DFT results

HSE06 at r2SCAN's lattice predicts that C on B's site next to O on N's site in BN [F-43m] (charge +1, C3v symmetry) has a mean distance from C to 3 N neighbours (for the defect's C) of 1.446 Å and a mean distance from O to 3 B neighbours (for the defect's O) of 1.530 Å.